DFT results

## Ag3 Cl4 Cu1 [I-42m], (100) in-plane biaxial strain of +1.2%
r²SCAN results
volume per atom: 24.7 Å³/atom

## Nb6 Pd1 Pt1 [Pm-3]
r²SCAN results
polycrystalline P-wave velocity: 5.589 km s⁻¹
polycrystalline shear wave velocity: 2.887 km s⁻¹
θD from elastic constants: 372.3 K

## Mo2 S8 V1 W1 [P-6m2]
rVV10 results
second-order elastic constant C13: 12.83 GPa
second-order elastic constant C33: 55.98 GPa
second-order elastic constant C44: 12.51 GPa
largest atomic spin magnetic moment: 0.780 μ_B
ν_VRH: 0.249

## Ca1 Cu2 S1 Se3 Sn1 [Cm]
HSE results
heat of formation: -0.80 eV atom⁻¹